DFT results

With rev-vdW-DF2, we obtain for an ordered monolayer of the phosphonic acid C12H27O3P (R-PO(OH)2 → RPO3H* + H*, R = dodecyl, H* on a surface anion) on bare monoclinic HfO2(001) (remark: not checked against measurements; a small difference, which magnifies errors; at one density or more, includes a rearrangement of the surface; at one density or more, protons moved, so the layer isn't quite the equation's product) a grafting energy per additional molecule between grafting densities of 2.53 and 3.79 nm⁻² (negative = favourable) of -3.8 eV. With BEEF-vdW on rev-vdW-DF2 geometries, we obtain for an ordered monolayer of the phosphonic acid C18H39O3P (R-PO(OH)2 → RPO3H* + ½ H2, R = octadecyl) on (100) face of bare copper (remark: not checked against measurements; a small difference, which magnifies errors) a grafting energy per additional molecule between grafting densities of 3.94 and 4.51 nm⁻² (negative = favourable) of -3.7 eV.